DFT results

Crystal, System, Method, Remark, Bulk value of the average out-of-plane cation–anion polar shift [angstrom]
T-phase (P4mm) PbTiO3 (001) layer between two grounded Ag (001) contacts, "17 cation planes thick, ending in TiO2, fcc Ag strained to fit the film, abrupt single-domain model", r2SCAN+rVV10, not checked against measurements, 0.41
a shorted capacitor of wurtzite GaN (0001) between Si-ended CoSi2(111) electrodes, "8 cation planes thick, fluorite-type CoSi2 strained to fit the film, abrupt single-domain model", r2SCAN+rVV10, not checked against measurements, 0.64
shorted metal-ferroelectric-metal structure of Pca2_1 ZrO2(001) with N-terminated WN(0001) as top and bottom electrodes, "8 cation layers, mismatch taken up by straining the NiAs-type WN, abrupt interfaces, no domain walls, P = 0 taken at cubic fluorite", r2SCAN+rVV10, not checked against measurements, 0.29
shorted metal-ferroelectric-metal structure of Pca2_1 ZrO2(001) with Mo-terminated MoN(0001) as top and bottom electrodes, "8 cation layers, mismatch taken up by straining the NiAs-type MoN, abrupt interfaces, no domain walls, P = 0 taken at cubic fluorite", r2SCAN+rVV10, not checked against measurements, 0.29
short-circuited metal-ferroelectric-metal capacitor with (001)-oriented Pca21 ZrO2 and WSi2(110) electrodes, "8 cation planes thick, tetragonal WSi2 strained to fit the film, abrupt single-domain model, polarization counted from cubic fluorite", r2SCAN+rVV10, not checked against measurements, 0.29
a shorted capacitor of polar (Pca21) HfO2 (001) between Ti-ended TiN(111) electrodes, "4 cation planes thick, rock-salt TiN strained to fit the film, abrupt single-domain model, polarization counted from cubic fluorite", r2SCAN+rVV10, not checked against measurements, 0.29
shorted MIM structure with TiC(001) plates and a (001)-oriented P4mm BaTiO3 insulator, "17 cation planes thick, ending in BaO, rock-salt TiC strained to fit the film, abrupt single-domain model", r2SCAN+rVV10, not checked against measurements, 0.14
a shorted capacitor of wurtzite Ga0.67Sc0.33N (0001) between Ti(0001) electrodes, "8 cation planes thick, ordered alloy with zigzag chains of the rarer cation, hcp Ti strained to fit the film, single domain", r2SCAN+rVV10, not checked against measurements, 0.58
a shorted capacitor of polar (Pca21) Hf0.5Zr0.5O2 (001) between N-ended NbN(111) electrodes, "8 cation planes thick, ordered alloy, rock-salt NbN strained to fit the film, abrupt single-domain model, polarization counted from cubic fluorite", r2SCAN+rVV10, not checked against measurements, 0.29
wurtzite Al0.67Sc0.33N(0001) thin-film capacitor with its top and bottom Al(111) electrodes shorted together, "8 cation planes thick, ordered alloy with zigzag chains of the rarer cation, fcc Al strained to fit the film, abrupt single-domain model, with 1 N added for each outermost cation at its top interface, polarized away from the top interface", r2SCAN+rVV10, not checked against measurements, 0.50
a shorted capacitor of wurtzite Al0.67Sc0.33N (0001) between Ti-ended TiN(111) electrodes, "8 cation planes thick, ordered alloy with zigzag chains of the rarer cation, rock-salt TiN strained to fit the film, single domain, with 1/3 N added for each outermost cation at its top interface, polarized toward the top interface", r2SCAN+rVV10, not checked against measurements, 0.50
a shorted capacitor of tetragonal (P4mm) BaTiO3 (001) between Al(001) electrodes, "17 cation planes thick, ending in BaO, fcc Al strained to fit the film, abrupt single-domain model", r2SCAN+rVV10, not checked against measurements, 0.14